First-principles data

r²SCAN predicts that the chalcopyrite SnZnAs2(213) surface (remark: may be polar) has a surface energy σ of 0.81 J m-2.

r²SCAN predicts that the triclinic CuCoLa3(010) surface [P-1] (alternative termination, non-spin-polarized) (remark: perhaps lowered by a distortion) has a surface energy σ of 0.77 J m-2.

r²SCAN predicts that the (100) surface of Ti10CoAs5 [I422] has a surface energy σ of 1.73 J m-2.

r²SCAN gives the (010) surface of KScSiO4 [Pnma] (remark: may be polar) a surface energy σ of 0.64 J m-2.

r²SCAN gives the monoclinic AlNi3LiO5(201) surface [Cm] a surface energy σ of 1.16 J m-2.

r2SCAN+U gives the orthorhombic RhFeZnO4(001) surface [Imma] a surface energy σ of 1.39 J m-2.

r²SCAN predicts that the tetragonal WSc2O6(100) surface [P42/mnm] has a surface energy σ of 1.14 J m-2.

r2SCAN+rVV10 predicts that the tetragonal Pd2SeI2(103) surface [I41/amd] has a surface energy σ of 0.43 J m-2.

r²SCAN predicts that the tetragonal Pt2SmSi2(113) surface [P4/nmm] has a surface energy σ of 1.48 J m-2.

r2SCAN+rVV10 predicts that the tetragonal ZnCd2Hg2Te5(118) surface [I-4m2] has a surface energy σ of 0.37 J m-2.

r2SCAN+rVV10 gives the tetragonal Ag4KF5(001) surface [I4/m] a surface energy σ of 0.38 J m-2.

r²SCAN gives the trigonal CuYSeS(0001) surface [P3m1] (remark: may be polar) a surface energy σ of 0.47 J m-2.

r²SCAN gives the (151) surface of Mg2Zn3Sn6 [Cmcm] (remark: perhaps lowered by a distortion) a surface energy σ of 0.36 J m-2.

r²SCAN predicts that the tetragonal Rh2LaB2C(114) surface [I4/mmm] has a surface energy σ of 1.74 J m-2.

r2SCAN+rVV10 gives the monoclinic TeSe2(110) surface [C2] a surface energy σ of 0.26 J m-2.

r2SCAN+rVV10 gives the (110) surface of AgCdGaTe3 [I-42d] a surface energy σ of 0.38 J m-2.

r2SCAN+U gives the orthorhombic Al2NiO4(110) surface [Imma] (remark: may be polar) a surface energy σ of 1.89 J m-2.

r2SCAN+rVV10 predicts that the scheelite-type CaSeO4(121) surface has a surface energy σ of 0.81 J m-2.

r²SCAN predicts that the orthorhombic AuSc2(102) surface [Pnma] has a surface energy σ of 1.49 J m-2.

r²SCAN gives the orthorhombic GaTi3O(001) surface [Cmcm] a surface energy σ of 2.05 J m-2.

r²SCAN gives the tetragonal ordered Hf0.2Zr0.8N(001) surface [I4/m] a surface energy σ of 1.59 J m-2.

r²SCAN predicts that the hexagonal Sc6Te2Se(20-21) surface [P-62m] has a surface energy σ of 1.09 J m-2.

r²SCAN predicts that the monoclinic Bi2AuNa2(20-1) surface [C2/m] has a surface energy σ of 0.30 J m-2.

r²SCAN predicts that the tetragonal Tc3P(110) surface [I-42m] has a surface energy σ of 1.60 J m-2.

r²SCAN gives the orthorhombic FeSm2Ge4(100) surface [Amm2] a surface energy σ of 1.06 J m-2.

r²SCAN predicts that the tetragonal FeGe2(110) surface [I4/mcm] has a surface energy σ of 1.11 J m-2.

r²SCAN predicts that the orthorhombic AlNi3Sc3(114) surface [Cmcm] (nonmagnetic calculation) has a surface energy σ of 1.60 J m-2.

r²SCAN gives the (10-1) surface of ReRh2Pt2 [C2/m] a surface energy σ of 2.58 J m-2.

r²SCAN gives the (210) surface of Sr2NiNbO6 [Fm-3m] a surface energy σ of 1.33 J m-2.

r2SCAN+rVV10 predicts that the (001) surface of Ba2Pd(AsO4)2 [C2/m] has a surface energy σ of 0.42 J m-2.

r²SCAN gives the RuNbSb half-Heusler(110) surface a surface energy σ of 1.97 J m-2.

r²SCAN predicts that the (110) surface of Ag2Ga2Se3S [C2] has a surface energy σ of 0.37 J m-2.